[r2SCAN+rVV10 with HSE06 band edges] Tb2O2Te(101)/TiO2(110) (P4_2/mnm) interface (remark: 4f levels left out): valence offset (film less substrate) = 3.02 eV, conduction offset (film less substrate) = 1.41 eV
[r2SCAN+rVV10] bilayer with MgI2 on top of BiITe: binding energy = 9.63 meV/Å², spacing = 3.88 Å, interface dipole = -0.0970 eV
[r2SCAN+rVV10 with HSE06 band edges] triclinic HfZrO4(001) [baddeleyite (001)]/t-ZrO2(001) interface: valence offset (film less substrate) = 0.577 eV, conduction offset (film less substrate) = 0.253 eV
[r2SCAN+rVV10 with HSE06 band edges] Ca3SnO(110)/Ge(110) interface: valence offset (film less substrate) = 0.356 eV, conduction offset (film less substrate) = -0.0745 eV